Computed values

moissanite-6H (SiC), initial symmetry P63mc, configuration 1 | PBEsol | energy relative to the P3m1 structure -0.37 meV/atom